Simulation summary

LuIn2Al (P4/mmm)
functional: GGA-PBEsol
elastic constant C44: 38.10 GPa
Poisson's ratio (Hill average): 0.273
longitudinal speed of sound in a polycrystal: 3.772 km/s
transverse speed of sound in a polycrystal: 2.107 km/s
elastic Debye temperature: 251.4 K

SnSi3 (P-4m2), +2% isotropic strain within the (110) plane
functional: GGA-PBE
volume: 24 Å³/atom

AgCdVO4 (Pnma), ε = -3.6% along [001], all other strain components zero
functional: GGA-PBE
hole mass (harmonic mean over directions): 1.831 m_e
energy relative to the unstrained cell: 8.065 meV/atom
uniaxial stress, positive in tension: -4.896 GPa

Cu6ZnGe (P-6m2), +2% uniaxial strain along [0001]
functional: LDA
density of states within about 0.2 eV of the Fermi level: 0.299 states/eV per atom

CdZnSn2O6 (R3), -0.75% isotropic strain within the (10-10) plane
functional: PBE0@PBE
theoretical smallest direct gap: 3.914 eV

MnFe2Si (Fm-3m), ε = +2% along [111], all other strain components zero
functional: LDA
density of states within about 0.2 eV of the Fermi level: 0.982 states/eV per atom
mean Fermi velocity: 1.372 10⁵ m/s
spin polarisation near the Fermi level: 97.40 %
largest spin moment on one atom: 2.786 μB

c-zirconia
functional: WC
hole mass (harmonic mean over directions): 0.719 m_e

cubic perovskite cesium lead bromide
functional: HSE06@PBE
remark: doubtful: the k-mesh, or the interpolation on it, may be too coarse
theoretical smallest direct gap: 2.379 eV